When bulk Y2O3 (cubic, Ia-3) is measured, the band gap is 5.6 eV. According to DFT (LDA), Y2O3 (0001) in R-3c, no. 167 (12.5 Å thick) has a theoretical minimum direct band gap of 2.557 eV.